Simulation summary

PW6B95-D3(BJ)//ωB97X-D3(BJ) run on gas-phase formation of SiBr₃OCH₃ and HBr from SiBr₄ and CH₃OH by protonolysis (remark: the same calculation in ωB97M-V missed its lab check on activation energies) finished: activation enthalpy at 298 K (from separated reactants, singlet path) = 59.4 kJ/mol
transition-state theory on rev-vdW-DF2//r2SCAN+rVV10 run on amorphous Al₂O₃ slab with a coverage of 7.2 OH nm⁻², holding the Ru(dmbd)(CO)₂ fragment left when Ru(dmbd)(CO)₃ loses CO, reaction Ru(dmbd)(CO)2* + H2 → Ru(dmbd)(CO)(H2)* + CO (with the co-reactant's H-H bond parted), 1.11 nm² cell, gas at 10 Pa (remark: not checked against measurements; one patch of a glass that a learned potential made; the slab has a lower form; with estimated vibrations) finished: log10 of the rate constant of the reaction from the adsorbed state in s⁻¹ (250 °C) = -7.1
harmonic transition-state theory on rev-vdW-DF2 run on hydrogen transfer from adsorbed CH₂CCH to the Si-terminated (101̄1) surface of hexagonal MoSi₂ to form adsorbed CHCCH (remark: this method missed its lab check on barriers) finished: log10 of the forward rate constant in s⁻¹ (200 °C) = 6.7, log10 of the forward rate constant in s⁻¹ (300 °C) = 7.8, log10 of the forward rate constant in s⁻¹ (400 °C) = 8.6, log10 of the backward rate constant in s⁻¹ (300 °C, per site at unit coverages) = 6.5
r²SCAN run on a-InGaZnO₄ at a low density of 5.53 g/cm³, O atom (bonded to 3 In and 1 Ga; 2.77 Å from the defect) at an O vacancy (charge 0; the missing O was bonded to 2 Ga and 3 Zn; nearest metals Zn at 1.7 Å, Ga at 1.7 Å, Ga at 2.3 Å, Zn at 2.4 Å and Zn at 2.5 Å) (remark: not checked against measurements; a learned potential made the glass; with the core hole its sign may differ) finished: initial-state O 1s binding-energy shift (relative to its element's mean in the defect-free film) = 0.36 eV, initial-state O 1s binding-energy shift (relative to the same atom without the defect) = -0.27 eV
r2SCAN+rVV10//rev-vdW-DF2 run on the reaction H2O* + F* → HF* + OH* on Mo(110) precovered with 10.7 F per nm², 1.12 nm² cell (remark: not checked against measurements; the layer rearranges into a higher form than its reference, and a lower one may exist; an adsorbed state may be short-lived; the layer has a lower arrangement that the search missed) finished: reaction energy (each species adsorbed separately) = 0.20 eV
r2SCAN+SOC run on Au2InGa2 (P63/mmc), r2SCAN structure finished: mean Fermi velocity = 10.3 ×10⁵ m/s
harmonic transition-state theory on RPBE//rev-vdW-DF2 run on CoSi₂(110), Co/Si-terminated: cyclo[CH(SiCl₃)CHCHCHCH]* → cyclo[CH(SiCl₂)CHCHCHCH]* + Cl* finished: log10 of the forward rate constant in s⁻¹ (200 °C) = -0.4, log10 of the forward rate constant in s⁻¹ (300 °C) = 1.8, log10 of the forward rate constant in s⁻¹ (400 °C) = 3.2, log10 of the backward rate constant in s⁻¹ (300 °C, per site at unit coverages) = -2.3, log10 of the reaction probability per collision from the gas (300 °C) = -18.4
r2SCAN+rVV10//rev-vdW-DF2 run on the sublimation Zn2(C5H15N2Si)2(Et)2(s) → Zn2(C5H15N2Si)2(Et)2(g) (C5H15N2Si has SMILES CN(C)[N-][Si](C)(C)C), molecular crystal, space group P-1, 1 formula unit per primitive cell, an ordered model of a disordered crystal (remark: the same calculation in rev-vdW-DF2 missed its lab check on differences between like compounds) finished: static sublimation energy (no vibrations) = 131.8 kJ/mol, sublimation enthalpy at 298 K (estimated as the static energy minus 2RT) = 126.8 kJ/mol
r²SCAN run on polar orthorhombic (Pca21) Hf0.5Zr0.5O2 with Ce on 6.25% of the cation sites, stress-free, one quasi-random Hf15Zr15Ce2O64 cell, uniform polarization reversal with the polar and spacer layers swapping roles (remark: not checked against measurements) finished: energy of the reversed state relative to the start, with the dopants left in place = -0.3 meV per formula unit, spontaneous polarization (half the charge switched along c) = 49.4 μC/cm²
PBEsol (partly with r2SCAN force constants) + T-matrix run on c-boron nitride, F_N, charge +2 (remark: not checked against measurements; the defect's scattering is probably a little low; a weak resonance can come from the cell's size) finished: resonant phonon-scattering frequency = 6.9 THz
HSE06 ΔSCF on r2SCAN geometries run on diamond cubic silicon (Fd3̄m), nearest-neighbor Cuᵢ–Al_Si pair, charge 0, atom: Al with 1 Cu at 2.37 Å and 4 Si at 2.37 to 2.48 Å, part of the defect (remark: such values missed their lab check, which had only other elements; one k-point can split like atoms by about 0.3 eV) finished: core-level Al 2p binding-energy shift (relative to Al on Si's site at charge -1) = 0.64 eV
HSE run on oxygen vacancy near the a-Al₂O₃/a-InGaZnO₄ interface, 1.4 Å into the amorphous Al2O3 from interface 2, at a site bonded to 3 Al (remark: one site in one model; one charge is only metastable; a nearby site is lower; a lower state of another sort isn't counted; not converged with the cell's size; a lower structure may be missing; this method missed its lab check) finished: transition level above valence band of amorphous Al2O3 (+2/0) = 3.38 eV, transition level below conduction band of amorphous Al2O3 (+2/0) = 2.05 eV
ωB97X-D3(BJ) run on gaseous SOCl⁻, triplet, anion of: chlorooxosulfur (remark: a ground state's spin is unsure) finished: zero-point energy = 0.090 eV
HSE run on an N vacancy near the interface of pseudomorphic Al0.25Ga0.75N on GaN(0001), 6.2 Å into the GaN from interface 2, the N face, (000-1), of GaN against Al0.25Ga0.75N, at a site bonded to 4 Ga (remark: one site in one model; this method missed its lab check) finished: isotropic Ga-69 hyperfine coupling of the atom with the most spin (charge state 0) = 807.8 MHz
RPBE//r2SCAN+rVV10 run on m-ZrO₂(1̄11), clean surface, reaction Zr* + SiBr4(g) → [1 Si in Zr's place]* + ZrBr4(g) at a top Zr atom (originally bonded to 6 O), 1.33 nm² cell (remark: not checked against measurements) finished: reaction energy of the conversion = 0.21 eV
TASK on r2SCAN+rVV10 geometries run on ferroelectric Pca2_1 Hf₀.₅Zr₀.₅O₂(111) film sandwiched between Ru(0001) electrodes under short-circuit conditions, 6 cation planes thick, ordered alloy, hcp Ru strained to fit the film, abrupt single-domain model, polarization counted from cubic fluorite, with 1/2 O removed for each outermost cation at its top interface, at the bottom electrode (remark: the same calculation in r2SCAN+rVV10 missed its lab check; includes any change in the interface's bonding) finished: change in the electron barrier on polarization switching (pointing away from the electrode minus toward it) = -0.27 eV
rev-vdW-DF2//r2SCAN+rVV10 run on (111) surface of cubic bixbyite In₂O₃, initially clean, after substitution of 2 Br for each of 1.7 O atoms per nm², reaction O(surface) + 2 HBr(g) → 2 Br(surface) + H2O(g), 1.78 nm² cell (remark: not checked against measurements) finished: mean reaction energy (from zero up to this coverage) = -2.99 eV, mean reaction energy (from 0.6 per nm² up to this coverage) = -2.88 eV
r2SCAN+SOC + Boltzmann transport with a constant mean free path run on michenerite (PdBiTe), r2SCAN structure (remark: the same calculation in r2SCAN missed its lab check; without dispersion, so weakly bound layers or chains may lie too far apart; the mean Hall coefficient's sign depends on the scattering that is assumed) finished: ordinary weak-field Hall coefficient at 295 K (negative if electron-like) = 1.75 ×10⁻¹⁰ m³/C
HSE06 ΔSCF on r2SCAN+rVV10 geometries run on (101) surface of α-cristobalite SiO₂ with a single-silanol density of 4.9 nm⁻², Ga atom (in C2H8GaHfO3; bonded to 2 O and 2 C) of the adsorbed product of the step Hf-O-H* + GaMe3 → Hf-O-GaMe2* + CH4 (earlier: HfCl4 binds at O-H and loses Cl as HCl, then H2O replaces the grafted group's Cl with OH, releasing HCl (three times)), coverage 0.61 per nm² (remark: not checked against measurements; the product may have lower forms) finished: core-level Ga 2p3/2 binding-energy shift (relative to Ga bonded to 3 C in gaseous GaMe3) = -0.27 eV
r²SCAN run on amorphous In-Ga-O with In:Ga = 1:5, O atom (bonded to 1 In and 2 Ga; 2.65 Å from the defect) at interstitial H (charge -1; as a hydroxyl; nearest metals Ga at 2.5 Å, In at 2.6 Å, Ga at 2.7 Å, Ga at 3.0 Å and Ga at 3.1 Å) (remark: such values missed their lab check; a learned potential made the glass; metals trap two of the electrons, and in HSE06 such forms are almost never as stable as charge +1) finished: quadrupole coupling C_Q of ¹⁷O = 5.97 MHz, field-gradient asymmetry η = 0.46
PBE0-D3(BJ)//ωB97X-D3(BJ) run on dissociation of an isolated PdOCl molecule into PdCl and O⁻ upon capture of a free electron (remark: not checked against measurements) finished: thermochemical threshold energy at 0 K = 1.18 eV
DFT-LDA run on Sc,Ta-codoped polar orthorhombic HfO₂ (Pca2₁) with 12.5% Sc and 12.5% Ta on the cation sites, stress-free, one quasi-random Hf24Sc4Ta4O64 cell, uniform polarization reversal with oxygen crossing the cation planes, through Pbcm (remark: not checked against measurements) finished: switching barrier = 153.9 meV per formula unit, energy of the reversed state relative to the start, with the dopants left in place = 0.6 meV per formula unit, spontaneous polarization (half the charge switched along c) = 67.6 μC/cm²
LAK on r2SCAN geometries run on amorphous Ga-Zn-O with Ga:Zn = 2:1, O vacancy (charge +1; the missing O was bonded to 2 Ga and 1 Zn; nearest metals Zn at 1.9 Å, Ga at 2.1 Å, Ga at 2.3 Å, Ga at 3.5 Å and Zn at 3.8 Å) (remark: not checked against measurements; a learned potential made the glass; this form is never the stable one in HSE06) finished: standard deviation of the whole ESR pattern from In, Ga and H hyperfine splittings = 61.0 mT, standard deviation of the whole ESR pattern from In, Ga and H hyperfine splittings (without the nucleus that adds most) = 2.6 mT, participation ratio of the spin (as a share of a cell of about 170 atoms) = 0.043
B2GP-PLYP-D3(BJ)//ωB97X-D3(BJ) run on dissociation of an isolated IrO₂Br molecule into IrO₂ and Br⁻ upon capture of a free electron (remark: not checked against measurements) finished: thermochemical threshold energy at 0 K = -0.09 eV
r2SCAN+rVV10 run on β-Si₃N₄(0001) (NH₂: 6.0 nm⁻², NH: 6.0 nm⁻²), band of the rock of NH2 bonded to Si (the highest in wavenumber of 3 such; one mode per cell) at the reacting site after the step N-H* + Hf(NMe2)4 → N-Hf(NMe2)3* + HNMe2, 1.5 nm² cell (remark: not checked against measurements; the product may have lower forms) finished: infrared intensity (per cell, field normal to the surface) = 6.4 km/mol
BEEF-vdW on rev-vdW-DF2 geometries run on bare Co(0001) surface, ordered monolayer of the thiol C2H6S (R-SH → RS* + ½ H2, R = ethyl), 5.44 molecules per nm², 2 per cell (remark: this kind of calculation missed its lab check; such changes were mostly too negative) finished: change in work function on coating = -1.57 eV
RPBE run on Cu3Au-type Cu₃Pt finished: lattice constant a = 3.7635 Å [observed: a = 3.682 Å (ordered Cu3Au type)]
r2SCAN ΔSCF on r2SCAN+rVV10 geometries run on hydroxylated anatase TiO2(001), with 4.7 terminal OH per nm², surface Ti atom (bonded to 5 O, and to O of the adsorbate; 1.5 Å below the adsorbate-free surface's top heavy atom) beside the adsorbed product of the step O-TiCl3* + H2O → O-TiCl2(OH)* + HCl (earlier: TiCl4 binds at O-H and loses Cl as HCl), coverage 0.78 per nm² (remark: its lab check passed, but had no case like this; the real surface's full reconstruction is left out; the product may have lower forms; less sure for a transition metal in a compound) finished: core-level Ti 2p3/2 binding-energy shift (relative to the substrate's own line) = 0.07 eV, initial-state part of the Ti 2p3/2 shift (relative to the substrate's own line) = -0.02 eV, final-state (screening) part of the Ti 2p3/2 shift (relative to the substrate's own line) = 0.09 eV
DFT-LDA run on Al-doped tetragonal (P42/nmc) ZrO₂ with Al on 6.25% of cation sites and compensating vacancies on 1.56% of O sites, clamped to the polar phase's (111) plane at +3% biaxial strain, in its own lowest orientation, one quasi-random Zr30Al2O63 cell (remark: the same calculation in r2SCAN+rVV10 missed its lab check; the tetragonal cell is distorted, and is tetragonal only on average) finished: energy relative to the monoclinic film = 5.8 meV per formula unit
LAK on r2SCAN geometries run on amorphous In-Zn-O with In:Zn = 1:5, Zn atom (bonded to 5 O at 2.01 to 2.15 Å), defect-free, quenched sample 2 (remark: such values missed their lab check; a learned potential made the glass) finished: quadrupole coupling C_Q of ⁶⁷Zn = 16.6 MHz
r²SCAN run on Gd:Hf₀.₅Zr₀.₅O₂ in the antipolar Pbca phase, 6.25 cation% Gd, with compensating V_O on 1.56% of O sites, clamped to the polar phase's (001) plane at +1% biaxial strain, in its own lowest orientation, one quasi-random Hf15Zr15Gd2O63 cell (remark: not checked against measurements) finished: shortest edge of the pseudocubic cell = 5.014 Å, middle edge of the pseudocubic cell = 5.121 Å, longest edge of the pseudocubic cell = 5.337 Å
PBE0-D3(BJ)//ωB97X-D3(BJ) run on gaseous Ru(OAc)⁺, triplet, cation of: (acetato)ruthenium finished: electronic energy of the quintet relative to the triplet = 0.28 eV